Within WC, a P_As center in calcium rhodium arsenide (Ca2Rh2As) (P-1, triclinic) (substituted fraction x = 1/6) (remark: doubtful: it includes the strain energy of another functional's geometry) is found to have a substitution energy of -0.52 eV.
Within rVV10, a Ru_Hf center in hafnium triselenide (P21/m, monoclinic) (substituted fraction x = 1/8) is found to have a substitution energy of 4.21 eV.